Computed values

Compound  Theory  Distance to the nearest W atom (at its lowest site) [Å]  Height above the clean surface's outermost atom (at its lowest site) [Å]  Bader charge (at its lowest site) [e]  Magnitude of its Hirshfeld spin moment (at its lowest site) [μB]
silver adatom on tungsten (110)  r2SCAN+rVV10  2.72  2.18  -0.19  0.00